## tetragonal YNi2B2C (yttrium nickel borocarbide) (space group I4/mmm)
revTPSS results
magnetic moment per atom: 0.00 μB/atom